Calculated properties

## WMoNa4O8 (F-43m), -1.2% [110] uniaxial strain
r²SCAN results
volume: 13 Å³ per atom